Simulation summary

N2 on the bare In0.5Ga0.5As(110) surface, intact molecule, surface coverage 0.69 nm^-2 by r2SCAN+rVV10 (remark: the alloy is an ordered stand-in) → minimum nonbonded N(ads)···In(surf) distance 2.86 Å, largest adsorption-induced change in N-N bond length 0.000 Å